Computed values

According to DFT-r2SCAN, Ru_In in CuAu-ordered InCuS2 (space group P-4m2) (1 of 8 replaced) has a unit-cell edge length a of 3.889 Å, a lattice parameter c of 5.492 Å, an average of the 4 shortest interatomic distances from the doping site of 2.298 Å and a change in average atomic volume of -2.142 %.
According to DFT-PBEsol, V_Ga⁰ (2-fold site) in tetragonal Ga3Mn (space group P42/mnm) (32 atoms/cell) (remark: doubtful: the result may have an error that comes from the set-up or the analysis) has a mean outward NN displacement Δr around the defect of 0.189 Å.